DFT results

pyrite-type MgSe2 (Pa-3), (1 0 0) slab | r2SCAN | surface energy per unit area: 0.4 J/m2
trigonal CuPt2 (P-3m1), (0001) slab | r2SCAN | surface energy per unit area: 1.1 J/m2
orthorhombic Ga3In2P3S3 (Pmm2), (0 1 0) slab | r2SCAN | surface energy per unit area: 0.5 J/m2
tetragonal Sn4Pd15Hf (P4/mmm), (1 1 5) slab | r²SCAN+rVV10 | surface energy per unit area: 1.7 J/m2
TlBiSe2 (R-3m), (10-14) surface | r²SCAN+rVV10 | surface energy per unit area: 0.4 J/m2
tetragonal ditungsten boride (W2B) (I4/mcm), (1 0 3) slab | r2SCAN | surface energy per unit area: 3.5 J/m2
Fe2CoAl (Immm), (010) surface | r2SCAN | surface energy per unit area: 2.3 J/m2
monoclinic ZrSi2O6 (C2/c), (0 1 1) slab | r2SCAN | surface energy per unit area: 1.4 J/m2